DFT results

When RaCa3Ti4O12 (space group I4mm) is calculated with r²SCAN+rVV10, the net spin moment is 0.00 Bohr magnetons per atom.
When silver tetrachloroaurate (AgAuCl4) (space group C2/c) is calculated with r²SCAN+D4, the net spin moment is 0.00 Bohr magnetons per atom.
When TbZrSb (space group I4/mmm) is calculated with PBEsol (remark: 4f moments left out), the net spin moment is 0.00 Bohr magnetons per atom.
We ran r2SCAN on BaPd3Ag2 (space group P6/mmm) and found that its net spin moment is 0.00 Bohr magnetons per atom.
When Sr3Pt2Zn (space group Pnma) is calculated with r2SCAN, the net spin moment is 0.00 Bohr magnetons per atom.
When SrCu2S2 (space group I41/amd) is calculated with r2SCAN, the net spin moment is 0.00 Bohr magnetons per atom.
We ran r2SCAN on Chevrel-phase TlMo6Se8 and found that its net spin moment is 0.00 Bohr magnetons per atom.
When CuMg3Cr8F48 (space group P-1) is calculated with r²SCAN+U+rVV10 (remark: the magnetic order is undecided), the net spin moment is 0.12 Bohr magnetons per atom.
When MnTi7O8(SO4)8 (space group P1) is calculated with r2SCAN (remark: the magnetic order is undecided), the net spin moment is 0.05 Bohr magnetons per atom.
We ran OFR2 on α-manganese arsenide (remark: the magnetic order is undecided) and found that its net spin moment is 1.54 Bohr magnetons per atom. Measurements on it find a saturation moment per atom of 1.7 μB (NiAs type, extrapolated to 0 K, magnetization).
We ran r2SCAN on zinc orthoarsenate (Zn3(AsO4)2) (space group P21/c) and found that its net spin moment is 0.00 Bohr magnetons per atom.
We ran r²SCAN+rVV10 on SrCaMgSi2O7 (space group P21) and found that its net spin moment is 0.00 Bohr magnetons per atom.
When La2O2Se (space group P-3m1) is calculated with HSE06, the net spin moment is 0.00 Bohr magnetons per atom.
We ran r²SCAN+rVV10 on Cu3BSe4 (space group I-42m) and found that its net spin moment is 0.00 Bohr magnetons per atom.
We ran r²SCAN+U on CaLaMgWO6 (space group Pc) and found that its net spin moment is 0.10 Bohr magnetons per atom.
We ran r2SCAN on CaPt3 (space group Pm-3m) and found that its net spin moment is 0.00 Bohr magnetons per atom.